First-principles data

two-atom system of uncharged Mo and In in free space, lowest electronic state found, head-on collision, vs. center-of-mass energy / scalar-relativistic PBE0 (remark: not checked against measurements) / distance of closest approach (at 1000 eV) 0.699 Å / distance of closest approach (at 3000 eV) 0.4979 Å
two-atom system of uncharged Sb and Pb in free space, lowest electronic state found, head-on collision, vs. center-of-mass energy / scalar-relativistic Hartree-Fock (remark: not checked against measurements; lacks spin-orbit coupling, which matters here) / distance of closest approach (at 1 eV) 2.322 Å / distance of closest approach (at 3 eV) 2.137 Å / distance of closest approach (at 10 eV) 1.868 Å / distance of closest approach (at 30 eV) 1.600 Å / distance of closest approach (at 100 eV) 1.304 Å